* the gas-phase dissociative electron attachment e⁻ + NHMe → NMe + H⁻, parent molecule: methylaminyl radical: r2SCAN-D4//ωB97X-D3(BJ) (remark: not checked against measurements) thermochemical threshold energy at 0 K 2.82 eV
* the gas-phase dissociative ionization e⁻ + In(O)H → InO + H⁺ + 2 e⁻: B2GP-PLYP-D3(BJ)//ωB97X-D3(BJ) (remark: not checked against measurements) thermochemical threshold energy at 0 K 16.09 eV
* gas-phase dissociative electron attachment e⁻ + Ni(EtCp) → Ni + EtCp⁻: ωB97M-V//ωB97X-D3(BJ) (remark: not checked against measurements) thermochemical threshold energy at 0 K 1.14 eV
* the gas-phase dissociative ionization e⁻ + SnFI2 → SnFI⁺ + I + 2 e⁻: B2GP-PLYP-D3(BJ)//ωB97X-D3(BJ) (remark: not checked against measurements) thermochemical threshold energy at 0 K 9.98 eV
* gas-phase dissociative electron attachment e⁻ + SnMe3(NH2) → SnMe3⁻ + NH2: r2SCAN-D4//ωB97X-D3(BJ) (remark: not checked against measurements) thermochemical threshold energy at 0 K 1.56 eV
* electron-attachment-induced fragmentation of vapor-phase Si2H5Cl into SiH2ClSiH2⁻ and neutral H, parent molecule: chlorodisilane: ωB97M-V//ωB97X-D3(BJ) (remark: not checked against measurements) thermochemical threshold energy at 0 K 1.53 eV
* the gas-phase dissociative electron attachment e⁻ + Ru(allyl)Cl(CO)2 → RuCl(CO)2 + allyl⁻: PBE0-D3(BJ)//ωB97X-D3(BJ) (remark: not checked against measurements) thermochemical threshold energy at 0 K 1.74 eV
* gas-phase dissociative attachment (e + Re(OH)2 → OH + Re(OH)⁻): PBE0-D3(BJ)//ωB97X-D3(BJ) (remark: not checked against measurements; includes a large, rough spin-orbit shift; a ground state's spin is unsure) thermochemical threshold energy at 0 K 3.81 eV
* electron-attachment-induced fragmentation of vapor-phase GeClBr into GeCl⁻ and neutral Br: PBE0-D3(BJ)//ωB97X-D3(BJ) (remark: not checked against measurements) thermochemical threshold energy at 0 K 2.18 eV
* TaH3 + H⁺ + 2e⁻ channel in the electron ionization of gas-phase TaH4: CCSD(T)//ωB97X-D3(BJ) (remark: not checked against measurements) thermochemical threshold energy at 0 K 16.61 eV
* gas-phase dissociative electron attachment e⁻ + SiCl3(NEt2) → SiCl3⁻ + NEt2: B2GP-PLYP-D3(BJ)//ωB97X-D3(BJ) (remark: not checked against measurements) thermochemical threshold energy at 0 K 1.33 eV
* fragmentation of a free AuCl molecule into atomic gold and the Cl⁻ anion upon electron capture: CCSD(T)//ωB97X-D3(BJ) (remark: not checked against measurements) thermochemical threshold energy at 0 K -0.64 eV